Compound, Symmetry, Theory, Shear modulus G [GPa], Young's modulus of elasticity [GPa]
NiCoSe4, "P2_1/c, #14", PBEsol, 63, 160